First-principles data

[PET-OMat-S (machine-learned potential)] BiSbV2O8 (space group No. 3), +3% biaxial strain in the (100) plane: volume = 19.1 Å³ per atom
[DFT (PBEsol)] Ca2MgO3 (space group No. 164): elastic constant C13 = 66.64 GPa, elastic constant C33 = 252.1 GPa, elastic constant C44 = 85.62 GPa, Poisson's ratio (Hill average) = 0.234, longitudinal speed of sound in a polycrystal = 8.182 km/s, transverse speed of sound in a polycrystal = 4.818 km/s
[r2SCAN meta-GGA] MgHg2S3 (space group No. 9), +3.6% uniaxial strain along [010]: volume = 25.0 Å³ per atom
[HSE06 hybrid DFT] NbCu2 (space group No. 139): elastic constant C13 = 120.5 GPa, elastic constant C33 = 190.8 GPa, elastic constant C44 = 92.99 GPa, Poisson's ratio (Hill average) = 0.350, longitudinal speed of sound in a polycrystal = 4.952 km/s, transverse speed of sound in a polycrystal = 2.382 km/s
[DFT (PBEsol)] antiperovskite Mg3NBi: bulk modulus = 77 GPa
[SevenNet-l3i5 (machine-learned potential)] Zr5MoN6 (space group No. 187): shear modulus (Hill average) = 114.8 GPa, Young's modulus (Hill average) = 301.8 GPa, elastic constant C11 = 417.4 GPa, elastic constant C12 = 196.8 GPa, elastic constant C13 = 189.4 GPa, elastic constant C33 = 463.8 GPa
[r2SCAN meta-GGA] Ti2CuAg3 (space group No. 187), +0.75% biaxial strain in the (11-20) plane: density of states within about 0.2 eV of the Fermi level = 0.708 states/eV per atom, energy relative to the unstrained cell = 1.115 meV/atom, mean in-plane stress, positive in tension = 1.509 GPa
[DFT (PBEsol)] YTlTeS (space group No. 12): density = 6.610 g/cm³, mean distance to the nearest neighbour = 2.919 Å, lattice constant a = 15.61 Å, lattice constant b = 4.145 Å, lattice constant c = 7.100 Å, β of the conventional cell = 97.68 °
[r²SCAN+D3(BJ)] NaRa2O6Cl (space group No. 225) (remark: doubtful): hole mass (harmonic mean over directions) = 3.230 m_e
[PBEsol+DMFT] MoRuP (space group No. 189), on the lattice of ZrRuP: calculated band gap = 0.00 eV; vs experimental value: unstrained MoRuP (Co2P type, Pnma): band gap = 0 eV (a metal, no gap)
[PET-OMAD-S (machine-learned potential)] SrZnO2 (space group No. 166), at 6 GPa: lowest optical phonon at the zone centre (negative if imaginary) = 136.1 cm⁻¹
[PET-MAD-S 1.6 (machine-learned potential)] SnGe3Se8 (space group P-4): formation energy = -0.33 eV per atom
[vdW-DF-C09] CuAu-I-type IrMn, +2.25% uniaxial strain along [001], other dimensions held: magnetic moment = 0.00 μB per atom
[r²SCAN+SOC] WMoPt2 (space group No. 123) (remark: doubtful: it includes the strain energy of another functional's geometry): formation energy = -0.20 eV per atom
[DFT (PBEsol)] Ca2AlVO6 (space group No. 225) (remark: doubtful): static dielectric constant = 78.6
[HISS] LuSbO4 (space group No. 88), on the lattice of LaSbO4: calculated smallest direct gap = 4.777 eV
[DFT (PBEsol)] Zr2Ag3 (space group No. 139) (remark: without LO-TO splitting): highest zone-center phonon = 180 cm⁻¹
[SCAN0] Mg2V2I3Br5 (space group No. 8) (remark: not the ground state): calculated band gap = 5.20 eV
[r²SCAN+rVV10] LaRuCuB2 (space group No. 119): calculated band gap = 0.00 eV
[PET-MAD-S 1.6 (machine-learned potential)] Rh2PtCu3 (space group No. 38), +4.5% shear strain between [100] and [010]: lowest optical phonon at the zone centre (negative if imaginary) = 112.8 cm⁻¹
[DFT (PBEsol)] Ba3SrSn2S8 (space group C2): volume = 28.5 Å³ per atom
[PET-OMat-S (machine-learned potential)] MoRhAl (space group No. 107): shear modulus (Hill average) = 98.46 GPa, Young's modulus (Hill average) = 254.4 GPa, Poisson's ratio (Hill average) = 0.292, longitudinal speed of sound in a polycrystal = 6.223 km/s, transverse speed of sound in a polycrystal = 3.374 km/s, elastic Debye temperature = 460.1 K
[DFT (PBEsol)] Ba4Sr2Te3S3 (space group Cm): bulk modulus = 38 GPa
[r2SCAN meta-GGA] CdCu (space group No. 123): lowest optical phonon at the zone centre (negative if imaginary) = 159.5 cm⁻¹